DFT results

YScAs<sub>2</sub>O<sub>8</sub> (I-4m2), V<sub>As</sub><sup>×</sup> (site 1 of 2), supercell of 36 atoms
functional: LDA
net spin moment of the cell: 5 μB
largest spin moment on one atom: 1.165 μB

Zn3S2Se (P21), B substituting for Zn (site 2 of 3), 1 in 12
functional: DD-r2SCANH
remark: doubtful
net spin moment of the cell: 0.000 μB
largest spin moment on one atom: 0.000 μB

Sc<sub>2</sub>CoSnO<sub>6</sub> (R3), N<sub>O</sub> (site 1 of 2), 1/24 substitution
functional: GGA-PBEsol
remark: doubtful: two programs disagree under PBEsol
net spin moment of the cell: 13 μB

alpha-Na<sub>2</sub>UO<sub>4</sub>, N<sub>O</sub> (5-fold site), 12.5% N doping
functional: GGA-PBEsol
remark: doubtful
net spin moment of the cell: 0.250 μB
largest spin moment on one atom: 0.077 μB

monoclinic ZrO<sub>2</sub>, Ru<sub>Zr</sub>, 25% Ru doping
functional: r²SCAN
net spin moment of the cell: 2 μB
largest spin moment on one atom: 1.255 μB

Mg<sub>3</sub>Zn<sub>3</sub>S<sub>4</sub>Se<sub>2</sub> (P3m1), Sb<sub>Zn</sub> (site 2 of 3), 1/12 substitution
functional: r²SCAN
net spin moment of the cell: 1 μB
largest spin moment on one atom: 0.335 μB

K7TaAs4 (Pmn21), neutral K vacancy (9-fold site), 24-atom cell
functional: GGA-PBEsol
net spin moment of the cell: 1 μB
largest spin moment on one atom: 0.151 μB

Lu2ScAlO6 (R3), Zr substituting for Sc, 1 in 4
functional: BEEF-vdW
net spin moment of the cell: 0.999 μB
largest spin moment on one atom: 0.241 μB

CuTa<sub>2</sub>O<sub>6</sub> (P-1), Ti<sub>Ta</sub>, 1/8 substitution
functional: r²SCAN
remark: not the ground state; doubtful: two programs disagree under PBEsol
net spin moment of the cell: 3 μB

Ba<sub>2</sub>FeGe<sub>2</sub>O<sub>7</sub> (P-42<sub>1</sub>m), V<sub>Ba</sub><sup>×</sup>, supercell of 48 atoms
functional: r²SCAN
net spin moment of the cell: 18 μB
largest spin moment on one atom: 3.726 μB

SrBi<sub>2</sub>Al<sub>2</sub>O<sub>7</sub> (R32), Pb<sub>Bi</sub>, 1/8 substitution
functional: TASK
net spin moment of the cell: 0.997 μB
largest spin moment on one atom: 0.197 μB

1T-PtS<sub>2</sub>, Ta<sub>Pt</sub>, 1/9 substitution
functional: rev-vdW-DF2
remark: doubtful: the moment doesn't fit the electron count, so bands are partly filled on this k-mesh
net spin moment of the cell: 0.627 μB
largest spin moment on one atom: 0.153 μB

Sc<sub>3</sub>CoAu<sub>2</sub> (P4/mmm), Zr<sub>Sc</sub> (13-fold site), 1/12 substitution
functional: GGA-PBEsol
remark: doubtful
net spin moment of the cell: 1.87 μB

LaFeAl<sub>2</sub>O<sub>6</sub> (R3), F<sub>O</sub> (site 1 of 2), 16.7% F doping
functional: MS-B86bl
remark: not the ground state
net spin moment of the cell: 4 μB
largest spin moment on one atom: 3.583 μB

SrGa<sub>2</sub>O<sub>4</sub> (Ama2), O<sub>i</sub><sup>×</sup>, supercell of 42 atoms
functional: r²SCAN
net spin moment of the cell: 2 μB
largest spin moment on one atom: 1.336 μB

α-cristobalite GeO2 (P41212), neutral Ge vacancy, 24-atom cell
functional: r²SCAN
net spin moment of the cell: 4 μB

SrHfO<sub>3</sub> (R-3), V<sub>Sr</sub><sup>×</sup>, supercell of 30 atoms
functional: GGA-PBEsol
net spin moment of the cell: 1.998 μB
largest spin moment on one atom: 0.228 μB

stannite Cu<sub>2</sub>ZnSnSe<sub>4</sub>, Hf<sub>Cu</sub>, 1/8 substitution
functional: r2SCAN+rVV10
remark: doubtful
net spin moment of the cell: 0.996 μB

Sc<sub>2</sub>GaAlN<sub>4</sub> (Pm), V<sub>Sc</sub><sup>×</sup> (site 1 of 2), supercell of 32 atoms
functional: r²SCAN
net spin moment of the cell: 3 μB
largest spin moment on one atom: 0.660 μB

MgCo<sub>2</sub>V<sub>2</sub>O<sub>8</sub> (C2/m), Ge<sub>V</sub>, 1/4 substitution
functional: PBEsol+U
net spin moment of the cell: 13 μB
largest spin moment on one atom: 2.872 μB

Cu<sub>2</sub>MnZrS<sub>4</sub> (Fmm2), V<sub>Cu</sub><sup>×</sup>, supercell of 32 atoms
functional: GGA-PBEsol
remark: doubtful
net spin moment of the cell: 0.001 μB
largest spin moment on one atom: 3.796 μB

chalcopyrite AgInSe<sub>2</sub> (I-42d), In-site vanadium, 1/8 substitution
functional: GGA-PBEsol
net spin moment of the cell: 1.926 μB
largest spin moment on one atom: 1.682 μB

andalusite (Al<sub>2</sub>SiO<sub>5</sub>), Sb<sub>Si</sub>, 1/4 substitution
functional: MS2
net spin moment of the cell: 1 μB

Rb<sub>2</sub>PoBr<sub>6</sub> (Fm-3m), In<sub>Po</sub>, 1/4 substitution
functional: LDA
remark: doubtful
net spin moment of the cell: 0.449 μB
largest spin moment on one atom: 0.051 μB

Y<sub>2</sub>Sc<sub>5</sub>InN<sub>8</sub> (R3m), V<sub>Sc</sub><sup>×</sup> (site 2 of 5), supercell of 48 atoms
functional: r²SCAN
remark: doubtful: the moment doesn't fit the electron count, so bands are partly filled on this k-mesh
net spin moment of the cell: 2.125 μB
largest spin moment on one atom: 0.379 μB

PNF<sub>2</sub> (Cmc2<sub>1</sub>), Ge<sub>N</sub>, 1/8 substitution
functional: PBEsol+D3(BJ)
net spin moment of the cell: 1 μB
largest spin moment on one atom: 0.177 μB

Zn<sub>4</sub>SeTe<sub>3</sub> (P3m1), Zn<sub>i</sub><sup>×</sup>, supercell of 32 atoms
functional: rSCAN
remark: doubtful
net spin moment of the cell: 0.111 μB
largest spin moment on one atom: 0.031 μB

delafossite YCuO<sub>2</sub> (R-3m), Sb<sub>Cu</sub>, 1/7 substitution
functional: PBEsol+U
net spin moment of the cell: 2 μB
largest spin moment on one atom: 0.905 μB

CsClF<sub>6</sub> (R-3), Li<sub>i</sub><sup>×</sup>, supercell of 24 atoms
functional: r²SCAN
net spin moment of the cell: 1 μB
largest spin moment on one atom: 0.421 μB

MgIn<sub>2</sub>VO<sub>6</sub> (R3), Vac<sub>In</sub><sup>×</sup> (site 2 of 2), supercell of 40 atoms
functional: r2SCAN+D3(BJ)-ATM
net spin moment of the cell: 1 μB
largest spin moment on one atom: 0.804 μB

K2H6PbO6 (R-3), P substituting for O, 1 in 24
functional: r²SCAN
net spin moment of the cell: 1 μB

Bi4V2O11 (P-1), neutral O vacancy (site 5 of 6), 34-atom cell
functional: r²SCAN
net spin moment of the cell: 2 μB
largest spin moment on one atom: 1.376 μB